Computed values

## SrZn2GaPb (Fmm2)
LDA results
density of electronic states g(E) within roughly 0.4 eV on either side of the Fermi level: 0.275 states/eV per atom

## Co$_{2}$PtPdSi$_{2}$ (P4mm, tetragonal)
PBEsol+SOC results
density of electronic states g(E) within roughly 0.4 eV on either side of the Fermi level: 0.852 states/eV per atom

## LaYIrZn (F$\bar{4}$3m, cubic)
LDA results
density of electronic states g(E) within roughly 0.4 eV on either side of the Fermi level: 0.598 states/eV per atom

## Ag5CuAl4 (Pm), Zn substituting for Ag (site 4 of 5), 1 in 20
r2SCAN results
density of electronic states g(E) within roughly 0.4 eV on either side of the Fermi level: 0.242 states/eV per atom

## BaZn3Al4 (P4/mmm)
r2SCAN+D3(BJ)-ATM+SOC results
remark: doubtful
density of electronic states g(E) within roughly 0.4 eV on either side of the Fermi level: 0.315 states/eV per atom

## Hf$_{4}$Ni$_{4}$BiSb$_{3}$ (Fmm2, orthorhombic)
HSE06+D3(BJ) results
remark: doubtful: the average over energy may be far from the value at the Fermi level itself, and can even change the other way
density of electronic states g(E) within roughly 0.4 eV on either side of the Fermi level: 0.439 states/eV per atom

## MnNb2Ge (Ama2)
PBEsol results
density of electronic states g(E) within roughly 0.4 eV on either side of the Fermi level: 0.616 states/eV per atom
arithmetic mean of the Voigt and Reuss shear moduli: 96.35 GPa
isotropic Young's modulus in the Voigt–Reuss–Hill (VRH) scheme: 250.4 GPa
frequency of the highest optical mode at Γ in the computed cell: 326.4 1/cm
ν$_{H}$: 0.299
longitudinal wave speed c$_{L}$ in a polycrystal: 6.178 km s⁻¹

## HfZrGe$_{2}$ (R$\bar{3}$m, rhombohedral), neutral Hf antisite on the Zr site, supercell of 28 atoms
r2SCAN results
density of electronic states g(E) within roughly 0.4 eV on either side of the Fermi level: 0.222 states/eV per atom